DFT results

Q: What does r²SCAN give for the (010) surface of GdReB4 (space group Pbam) (ending in B over B and Gd)?
A: The scalar surface stress ½ Tr f (positive if tensile) is 1.0 N/m.

Q: What does r²SCAN give for the (10-11) surface of C14 zirconium dialuminide (space group P63/mmc) (top layer half a layer of Al, then 2 Al)?
A: The scalar surface stress ½ Tr f (positive if tensile) is 2.3 N/m.